DFT results

PBEsol predicts that CaTl2Bi2 (P63/mmc) has a lattice constant a of 4.716 Å, a cell length c of 18.41 Å, a crystal density of 8.116 g/cc, an average distance from each atom to its closest neighbor of 3.046 Å and a minimum distance from Bi to any other atom of 3.043 Å.

r2SCAN predicts that LaNiSn$_2$ (Cmcm) ((001) biaxial strain, ε = +1.6%) has a lattice constant a of 4.603 Å, a b-axis lattice constant of 18.59 Å, a cell length c of 4.495 Å, a crystal density of 7.512 g/cc, an average distance from each atom to its closest neighbor of 2.752 Å and a shortest bond length from Ni to its first coordination sphere of 2.504 Å.

r2SCAN gives Mo$_2$Ir$_3$Co$_3$ (Pm) (uniaxial strain ε = +1.5% along [100]) a lattice constant a of 5.420 Å, a b-axis lattice constant of 4.256 Å, a cell length c of 5.347 Å, a crystal density of 14.75 g/cc, an average distance from each atom to its closest neighbor of 2.591 Å and a shortest bond length from Ir to its first coordination sphere of 2.578 Å.

r2SCAN predicts that NbWCu2Al4 (C2, #5) has a lattice constant a of 5.198 Å, a b-axis lattice constant of 15.61 Å, a cell length c of 8.620 Å, a crystal density of 7.291 g/cc, an average distance from each atom to its closest neighbor of 2.574 Å and a conventional unit-cell parameter β of 90.00 °.

HSE06+D3 gives HfZrPdS$_6$ (P1) ((010) biaxial strain, ε = +1%) a lattice constant a of 3.460 Å, a b-axis lattice constant of 5.938 Å, a cell length c of 9.986 Å, a crystal density of 4.968 g/cc, an average distance from each atom to its closest neighbor of 2.320 Å and a shortest bond length from Pd to its first coordination sphere of 2.324 Å.

r2SCAN gives ordered Ba$_{0.5}$Sr$_{0.5}$HgSb (P-3m1) (under 6 GPa) a lattice constant a of 5.063 Å, a cell length c of 7.602 Å, a crystal density of 8.557 g/cc, an average distance from each atom to its closest neighbor of 3.097 Å, a shortest bond length from Hg to its first coordination sphere of 2.956 Å and a maximum distance from Hg to its first-shell neighbors of 3.316 Å.

r2SCAN gives Rb$_2$MgMnF$_6$ (Fm-3m) (spin-paired calculation) a lattice constant a of 8.092 Å, a crystal density of 4.565 g/cc and an average distance from each atom to its closest neighbor of 2.185 Å.

HSE06 gives Cd$_5$ZnS$_3$Te$_3$ (Cm) a lattice constant a of 16.18 Å, a b-axis lattice constant of 4.357 Å, a cell length c of 10.23 Å, a crystal density of 5.282 g/cc, an average distance from each atom to its closest neighbor of 2.566 Å and a conventional unit-cell parameter β of 105.3 °.

HSE06 predicts that ordered Sn$_{0.5}$Si$_{2.5}$N$_4$ (Pm) has a lattice constant a of 7.714 Å, a b-axis lattice constant of 2.980 Å, a cell length c of 7.842 Å, a crystal density of 3.915 g/cc, an average distance from each atom to its closest neighbor of 1.745 Å and a conventional unit-cell parameter β of 119.2 °.

HSE06 gives MgHg$_2$Zn$_3$Te$_6$ (Pmm2) (under 2 GPa) a lattice constant a of 4.413 Å, a b-axis lattice constant of 4.419 Å, a cell length c of 18.78 Å, a crystal density of 6.291 g/cc, an average distance from each atom to its closest neighbor of 2.682 Å and a shortest bond length from Te to its first coordination sphere of 2.640 Å.

r2SCAN predicts that PbIrF6 (R-3) has a lattice constant a of 5.299 Å, a cell length c of 15.42 Å, a crystal density of 6.819 g/cc and an average distance from each atom to its closest neighbor of 2.018 Å.

r2SCAN gives Ti$_2$Ru$_2$CoCuAl$_2$ (P-4m2) (ordering with P-4m2 symmetry, 100% of pairs unlike) a lattice constant a of 4.216 Å, a cell length c of 5.992 Å, a crystal density of 7.397 g/cc and an average distance from each atom to its closest neighbor of 2.577 Å.